Task: estimate the r2SCAN+rVV10 result for tetragonal V-W-Cr compound VW₂Cr₃ (101) (P4/mmm) (11.2 Å thick layer) (remark: doubtful: it includes the strain energy of another functional's geometry).
Answer: surface energy 4.15 J/m²

Q: What does PET-MAD-S 1.6 (machine-learned potential) give for the (100) surface plane of monoclinic Pd₈AgTe₂ (palladium silver telluride) (C2/m) (13.8 Å thick layer)?
A: The surface energy is 0.70 J/m².

Q: What does DFT-PBEsol give for tetragonal Sr-Ca-Au compound SrCa₂Au₃ (101) (P4/mmm) (3.4 Å thick layer)?
A: The surface energy is 0.88 J/m².

Q: What does r2SCAN+rVV10+SOC give for orthorhombic Au-Ag compound AuAg (001) (Pmma) (5.0 Å thick layer) (remark: doubtful: it includes the strain energy of another functional's geometry)?
A: The surface energy is 1.14 J/m².

Task: estimate the SCAN+rVV10 result for the (101) surface of IrPtSn4 (P4/mmm) (11.1 Å film) (remark: doubtful: it includes the strain energy of another functional's geometry).
Answer: surface energy 0.90 J/m²

Q: What does MS0 give for the (0001) surface plane of hexagonal Nb₃Se₄ (niobium selenide) (P6₃/m) (5.1 Å thick layer) (remark: doubtful: it includes the strain energy of another functional's geometry)?
A: The surface energy is 0.91 J/m².

Task: estimate the DFT-PBEsol result for tetragonal Y-Rh-Zn compound YRh₂Zn₄ (100) (P4₂/mnm) (14.7 Å thick layer).
Answer: surface energy 1.72 J/m²

Q: What does WC give for orthorhombic Pd-In compound PdIn₂ (010) (Fddd) (9.8 Å thick layer) (remark: doubtful: it includes the strain energy of another functional's geometry)?
A: The surface energy is 0.93 J/m².